Compound & Symmetry & Case & Method & Result & experiment \\
\hline
antifluorite magnesium stannide & Fm-3m & at 4 GPa & GW (G0W0@PBE) & calculated smallest direct gap 2.389 eV & Mg2Sn (Fm-3m) at ambient pressure: smallest direct gap 1.2 eV \\
Fe₂Co₃Pt₃ & P-4m2 & +1.6% (001) biaxial strain & PBE & volume 13.3 Å³/atom & - \\